Calculated properties

* InScYN3 (Imm2), (010) slab, slab thickness = 9.4 Å: DFT (PBEsol) γ_surf 1.03 J/m2
* CoPdO2 delafossite, (11-20) slab, slab thickness = 5.7 Å: DFT (PBE) γ_surf 1.47 J/m2
* MoZrN2 (P-6m2), (11-20) slab, slab thickness = 8.9 Å: DFT (PBEsol) γ_surf 1.78 J/m2
* PtCo2Fe3 (P2/m), (100) slab, slab thickness = 6.3 Å: DFT (PBEsol) (remark: doubtful: it includes the strain energy of another functional's geometry) γ_surf 2.68 J/m2
* SrAs (P-62m), (10-10) surface, 7.1 Å film: DFT (PBEsol) γ_surf 0.89 J/m2
* SrBaO2 (P4/mmm), (110) slab, slab thickness = 5.4 Å: DFT (PBE) γ_surf 0.31 J/m2
* AlAgLi2N2 (Pmn21), (100) slab, slab thickness = 6.4 Å: PET-OMat-S (machine-learned potential) (remark: doubtful: the cells may differ in a second way, such as a distortion that only some of them made, so their differences needn't come from the stated change) γ_surf 0.56 J/m2
* marcasite-type FeSe2 (Pnnm), (100) slab, slab thickness = 4.7 Å: DFT-LDA (remark: doubtful) γ_surf 2.00 J/m2
* body-centered tetragonal ZnO, (110) slab, slab thickness = 9.8 Å: r2SCAN meta-GGA γ_surf 1.13 J/m2
* Ga5InAs6 (Cm), (010) slab, slab thickness = 6.2 Å: DFT (PBE) γ_surf 0.57 J/m2
* MgSiN2 (R-3m), (10-10) surface, 6.5 Å film: MS2 (remark: doubtful: it includes the strain energy of another functional's geometry) γ_surf 3.54 J/m2
* β-Si3N4, (0001) slab, slab thickness = 4.4 Å: PBE+D3 (remark: doubtful: it includes the strain energy of another functional's geometry) γ_surf 3.03 J/m2 [measured: Si3N4 (phase not stated): mean surface energy 1.8 J/m² (clean powder)]
* Ga2AlLi3O6 (C2/m), (100) slab, slab thickness = 12.6 Å: PBE+D3(BJ) (remark: doubtful: it includes the strain energy of another functional's geometry) γ_surf 2.60 J/m2
* LuSc2N3 (P-3m1), (10-10) surface, 5.6 Å film: MACE-MPA-0 (machine-learned potential) γ_surf 2.50 J/m2
* fcc Ca (Fm-3m), (110) surface, 5.9 Å film: PET-OMat-S (machine-learned potential) γ_surf 0.47 J/m2
* Pt2Nb (Immm), (010) slab, slab thickness = 7.9 Å: DFT (PBEsol) γ_surf 3.00 J/m2